Simulation summary

rock-salt magnesium oxide, B at the Mg position, lowest-energy configuration for each charge state by HSE06 (remark: the supercell may bias an open shell's anisotropy; not checked against measurements) → dE_f/dε for biaxial strain in the (001) plane, tension positive, q = 0 -37 meV/%, minimum ∂E_form/∂ε over orientations, uniaxial tension along [110] with lateral relaxation, charge state 0 -49 meV/%, rate of change of the formation energy with uniaxial-stress tensile strain along [110], q = 0, highest value over orientations 14 meV/%
bixbyite yttrium oxide, pair made of N at the O position and an Y vacancy, lowest-energy configuration for each charge state by HSE06 (remark: the supercell may bias an open shell's anisotropy; not checked against measurements) → lowest (most negative or least positive) strain derivative of the formation energy among defect orientations, (001) biaxial tension, q = 0 -96 meV/%, largest (most positive or least negative) strain derivative of the formation energy among defect orientations, (001) biaxial tension, q = 0 19 meV/%, minimum ∂E_form/∂ε over orientations, uniaxial tension along [110] with lateral relaxation, charge state 0 -65 meV/%, rate of change of the formation energy with uniaxial-stress tensile strain along [110], q = 0, highest value over orientations 80 meV/%
monoclinic hafnium oxide in P21/c, Pd at the Hf position, lowest-energy configuration for each charge state by r2SCAN (remark: the supercell may bias an open shell's anisotropy; not checked against measurements) → dE_f/dε_∥ ((001) biaxial strain, tension positive, charge state -1, EF = E_VBM) -51 meV/%, rate of change of formation energy with axial tensile strain, stress applied along [100] only, charge -1, electron chemical potential at the valence band maximum -74 meV/%
theta-alumina, Mg at the Al position, lowest-energy configuration for each charge state by HSE06 (remark: the supercell may bias an open shell's anisotropy; not checked against measurements) → dE_f/dε_∥ ((001) biaxial strain, tension positive, charge state +1, EF = E_VBM) -137 meV/%, rate of change of formation energy with axial tensile strain, stress applied along [100] only, charge +1, electron chemical potential at the valence band maximum -27 meV/%